Calculated properties

a neutral He atom interacting with a neutral Pt atom in vacuum (putative electronic ground state) was studied in scalar-relativistic r2SCAN, where its highest occupied one-electron energy level at an internuclear separation of 0.1 Å equals -6.73 eV, its highest occupied one-electron energy level at an internuclear separation of 0.125 Å equals -6.73 eV, its highest occupied one-electron energy level at an internuclear separation of 0.15 Å equals -6.73 eV, its highest occupied one-electron energy level at an internuclear separation of 0.2 Å equals -6.76 eV, its highest occupied one-electron energy level at an internuclear separation of 0.25 Å equals -6.82 eV and its highest occupied one-electron energy level at an internuclear separation of 0.3 Å equals -6.90 eV. the gas-phase dissociative electron attachment e⁻ + GeH2(OMe) → GeH(OMe) + H⁻ was studied in CCSD(T)//ωB97X-D3(BJ) (remark: not checked against measurements), where its 0 K thermochemical limit for the reaction equals 1.03 eV.